First-principles data

compound & space group & system & experimental value & functional & remark & result \\
\hline
CaRhAs & No. 187 & - & - & DFT (PBEsol) & - & calculated bandgap 0.00 eV \\
ZnHf2In3 & P2/m & - & - & DFT (PBEsol) & - & density of states within about 0.4 eV of the Fermi energy 0.390 states/eV per atom; highest Γ-point phonon frequency of the simulation cell 186.6 cm-1 \\
K$_{2}$TlInI$_{4}$ & No. 10 & - & - & r2SCAN+rVV10 & - & average electron effective mass 0.41 m0 \\
Co2SiGe2 & P-3m1 & - & - & BLYP & - & density of states within about 0.2 eV of the Fermi energy 0.602 states/eV per atom \\
BiAlO$_{3}$ & No. 99 & under 10 GPa pressure & - & HSE06 hybrid DFT & - & calculated bandgap 2.89 eV \\
HfIrCu & Cmcm & -0.8% biaxial strain in the (010) plane & - & r2SCAN meta-GGA & without LO-TO splitting & highest phonon wavenumber at q = 0 (without LO–TO splitting) 240 cm-1 \\
KLi2AsBr6 & R-3 & - & - & DFT (PBEsol) & without LO-TO splitting & highest phonon wavenumber at q = 0 (without LO–TO splitting) 295 cm-1 \\
SO2Cl2 & Fdd2 & at 6 GPa & - & r2SCAN+D3(BJ) & - & calculated bandgap 4.42 eV \\
ScRhPdCd & No. 216 & - & - & PET-OMat-S (machine-learned potential) & - & incompressibility 125 GPa \\
ZnTiF$_{6}$ (zinc hexafluorotitanate) & No. 148 & - & - & r2SCAN meta-GGA & - & formation energy -3.29 eV/atom \\
RbMgSbCl$_{6}$ & No. 149 & - & - & PET-OMAD-S (machine-learned potential) & - & incompressibility 15 GPa \\
IrAuIn$_{2}$ & No. 47 & - & - & SOGGA & - & formation energy -0.06 eV/atom \\
CsSrH$_{2}$F & No. 123 & - & - & HSE06 hybrid DFT & - & calculated bandgap 3.77 eV \\
MgAsTe & No. 31 & - & - & DFT (PBEsol) & without LO-TO splitting & highest phonon wavenumber at q = 0 (without LO–TO splitting) 271 cm-1 \\
Ca2MgPd2 & Immm & +2.4% biaxial strain in the (001) plane & - & HSE06 hybrid DFT & - & calculated bandgap 0.00 eV \\
PbGe$_{3}$Si & No. 44 & uniaxial [010] strain of +1.5% & - & HSE06 hybrid DFT & - & calculated bandgap 0.00 eV \\
PbMg$_{4}$Se$_{5}$ & No. 44 & - & - & DFT (PBEsol) & - & static dielectric constant 8.9 \\
YPt4In & F-43m & - & - & vdW-DF-cx & - & density of states within about 0.2 eV of the Fermi energy 0.560 states/eV per atom \\
MgAl$_{2}$Se$_{4}$ & No. 66 & - & - & BLYP & - & cell volume per atom 25.9 Å³/atom \\
Y$_{2}$LuAlO$_{6}$ & No. 148 & biaxially strained by -1% in the (10-10) plane & - & r2SCAN meta-GGA & without LO-TO splitting & highest phonon wavenumber at q = 0 (without LO–TO splitting) 711 cm-1 \\
SiSn & Cm & at 3 GPa & - & r2SCAN meta-GGA & - & lowest optical-branch frequency at the BZ center (negative for an imaginary mode) 44.29 cm-1 \\
Ga2AlN3 & P3m1 & +3% uniaxial strain along [0001] & - & DFT (PBEsol) & - & cell volume per atom 11.3 Å³/atom \\
tetragonal lanthanum fluoride selenide & - & - & - & r2SCAN meta-GGA & - & harmonic average of the effective mass of holes over crystal directions 0.500 m0; polycrystalline shear modulus in the Voigt-Reuss-Hill approximation 41.81 GPa; aggregate Young's modulus Y (VRH) 108.7 GPa; elastic modulus C$_{11}$ 145.7 GPa; elastic modulus C$_{12}$ 65.14 GPa \\
Sr$_{2}$Mg$_{2}$Zn$_{2}$Si$_{3}$Ge & No. 5 & - & - & PET-MAD-S 1.6 (machine-learned potential) & - & cell volume per atom 20.9 Å³/atom \\
Ti2InN & R-3m & - & - & r2SCAN meta-GGA & - & lowest optical-branch frequency at the BZ center (negative for an imaginary mode) 105.2 cm-1; phonon-limited in-plane resistivity ρ$_{ab}$ at 300 K 43.47 uOhm cm; c-axis electron-phonon resistivity at 300 K 39.58 uOhm cm; λ$_{ep}$ 0.745; electron mean free path λ (300 K) 5.564 nm \\
Fe$_{3}$Zn & No. 166 & - & - & DFT (PBEsol) & - & density of states within about 0.4 eV of the Fermi energy 0.910 states/eV per atom; spin polarization near E$_{F}$ -2.44 %; maximum local spin moment 2.326 μ_B \\
HgZn$_{3}$SeTe$_{3}$ & No. 25 & - & - & Stillinger-Weber (force field) & - & polycrystalline shear modulus in the Voigt-Reuss-Hill approximation 22.17 GPa; aggregate Young's modulus Y (VRH) 59.03 GPa; isotropic Poisson ratio (VRH) 0.332; longitudinal wave speed c$_{L}$ in a polycrystal 3.723 km s⁻¹; speed of sound (shear waves, polycrystal) 1.869 km s⁻¹; Debye temperature from elastic constants 205.3 K \\
RuIn$_{3}$ & No. 136 & - & - & r2SCAN meta-GGA & - & cell volume per atom 22.5 Å³/atom \\
Ti2MoS5Se & P3m1 & - & - & HSE06 hybrid DFT & - & density of states within about 0.2 eV of the Fermi energy 0.191 states/eV per atom \\
BaN$_{2}$ (barium pernitride) & No. 15 & - & formation enthalpy = -172 kJ/mol & WC & doubtful: it includes the strain energy of another functional's geometry & formation energy -0.87 eV/atom \\
WMoRu4Ag2 & Amm2 & - & - & PET-OMAD-S (machine-learned potential) & - & cell volume per atom 14.5 Å³/atom \\
Be$_{2}$ZnHgS$_{4}$ & No. 111 & biaxially strained by +1% in the (001) plane & - & r2SCAN meta-GGA & - & lattice strain Δd/d$_{0}$ of the (001) planes -1.050 % \\